BaMnWO6 [P312], +1% uniaxial strain along [11-20]
functional: DFT (PBEsol)
softest optical mode frequency at q = 0 (negative if unstable): 64.66 cm-1

HfTi2S6 [P-31m]
functional: PET-MAD-S 1.6+D3(BJ) (machine-learned potential)
softest optical mode frequency at q = 0 (negative if unstable): 79.81 cm-1

Sr2AgO4 [I4/mmm]
functional: MACE-MPA-0 (machine-learned potential)
softest optical mode frequency at q = 0 (negative if unstable): 74.22 cm-1

SnSi4C5 [P3m1]
functional: PET-MAD-S 1.6 (machine-learned potential)
softest optical mode frequency at q = 0 (negative if unstable): 104.1 cm-1
average lattice thermal conductivity at 300 K: 145.6 W m⁻¹ K⁻¹
lattice contribution to the thermal conductivity normal to the c axis at 300 K: 186.8 W m⁻¹ K⁻¹
lattice thermal conductivity in the c direction at 300 K: 63.15 W m⁻¹ K⁻¹
average κL at 300 K (isotopically pure): 179.6 W m⁻¹ K⁻¹

AlGa3P2Sb2 [C2]
functional: DFT (r2SCAN)
softest optical mode frequency at q = 0 (negative if unstable): 77.54 cm-1
average ε∞: 11.35
long-wavelength index of refraction (isotropic average): 3.369

PbNb2GaSb2 [P-4m2], cell parameters taken from GeNb2GaSb2
functional: PET-OMat-S (machine-learned potential)
softest optical mode frequency at q = 0 (negative if unstable): 80.31 cm-1

NbSn3S8 [P-3m1]
functional: r2SCAN+D3(BJ)
softest optical mode frequency at q = 0 (negative if unstable): -73.65 cm-1

RbCa2Cl5 [Immm]
functional: DFT (PBEsol)
softest optical mode frequency at q = 0 (negative if unstable): 40.52 cm-1
average ε∞: 2.984
long-wavelength index of refraction (isotropic average): 1.728

BaMnPF [P4/nmm]
functional: HISS
softest optical mode frequency at q = 0 (negative if unstable): 66.82 cm-1

WAl [Fd-3m]
functional: SevenNet-0 (machine-learned potential)
softest optical mode frequency at q = 0 (negative if unstable): 113.2 cm-1

Ta5Ru [C2/m], +1.5% uniaxial deformation along [010]
functional: DFT (r2SCAN)
softest optical mode frequency at q = 0 (negative if unstable): 119.5 cm-1

Ti3Si4C7 [R3m], ε_biax = +2% in the (10-10) plane, all other strains zero
functional: DFT (PBEsol)
softest optical mode frequency at q = 0 (negative if unstable): 47.34 cm-1

TiRu3 [Pm-3m]
functional: WC
softest optical mode frequency at q = 0 (negative if unstable): 145.3 cm-1

beta-MoSi2 [P6222], +3.6% shear strain between [1-100] and [0001]
functional: PET-OMAD-S (machine-learned potential)
softest optical mode frequency at q = 0 (negative if unstable): 184.9 cm-1

RbK4AuP2 [R-3m]
functional: DFT (PBEsol)
softest optical mode frequency at q = 0 (negative if unstable): 43.87 cm-1

BaV2F6 [P-31m]
functional: SevenNet-l3i5 (machine-learned potential)
remark: not the ground state
softest optical mode frequency at q = 0 (negative if unstable): 88.01 cm-1

GaAl3P2As2 [R3m]
functional: N12
softest optical mode frequency at q = 0 (negative if unstable): 66.81 cm-1

BeCN2 [I-42d], 6 GPa
functional: DFT (PBEsol)
softest optical mode frequency at q = 0 (negative if unstable): 124.7 cm-1
average lattice thermal conductivity at 300 K: 28.17 W m⁻¹ K⁻¹
lattice contribution to the thermal conductivity normal to the c axis at 300 K: 21.62 W m⁻¹ K⁻¹
lattice thermal conductivity in the c direction at 300 K: 41.25 W m⁻¹ K⁻¹
average κL at 300 K (isotopically pure): 28.22 W m⁻¹ K⁻¹

TaPd [P4/nmm], -0.8% uniaxial deformation along [100]
functional: SevenNet-0 (machine-learned potential)
softest optical mode frequency at q = 0 (negative if unstable): 85.79 cm-1

LiGaSSe [I212121]
functional: DFT (PBEsol)
softest optical mode frequency at q = 0 (negative if unstable): 83.06 cm-1

W2SO5 [P4mm], ε_biax = +1.5% in the (110) plane, all other strains zero
functional: PBE0
softest optical mode frequency at q = 0 (negative if unstable): -108.1 cm-1

L10 VPt, ε_biax = +2% in the (001) plane, all other strains zero
functional: WC
softest optical mode frequency at q = 0 (negative if unstable): 159.0 cm-1

Cd3Nb2O8 [C2/m]
functional: DFT (r2SCAN)
softest optical mode frequency at q = 0 (negative if unstable): 54.57 cm-1
average ε∞: 3.931
long-wavelength index of refraction (isotropic average): 1.983

IrRhIn2 [P4/mmm]
functional: SevenNet-0 (machine-learned potential)
softest optical mode frequency at q = 0 (negative if unstable): 75.06 cm-1

cubic antiperovskite Ca3GeO [Pm-3m], 4 GPa
functional: SOGGA11
remark: doubtful
softest optical mode frequency at q = 0 (negative if unstable): 116.2 cm-1

NbTiSSe3 [P3m1]
functional: r2SCAN+D3(BJ)
softest optical mode frequency at q = 0 (negative if unstable): 23.45 cm-1

Cs2HOCl [P21/m], on the lattice of Rb2HOCl
functional: r2SCAN+D3(BJ)-ATM
softest optical mode frequency at q = 0 (negative if unstable): 28.56 cm-1
average ε∞: 2.795
long-wavelength index of refraction (isotropic average): 1.672

Ba3OS2 [P-3m1], +2.4% uniaxial deformation along [1-100]
functional: MACE-MPA-0 (machine-learned potential)
softest optical mode frequency at q = 0 (negative if unstable): -47.23 cm-1

SrGeSSe [P4/mmm]
functional: DFT (PBEsol)
softest optical mode frequency at q = 0 (negative if unstable): -181.7 cm-1

WMoRhCu [Pmmm]
functional: DFT (PBEsol)
softest optical mode frequency at q = 0 (negative if unstable): 136.5 cm-1
electron-phonon coupling strength λ: 1.280
electronic mean free path at T = 300 K: 2.986 nm

tin(II) oxide [Pmn21], ε_biax = +2% in the (001) plane, all other strains zero
functional: rVV10
softest optical mode frequency at q = 0 (negative if unstable): 93.89 cm-1

digallium trisulfide [Imm2]
functional: DFT (r2SCAN)
softest optical mode frequency at q = 0 (negative if unstable): 87.27 cm-1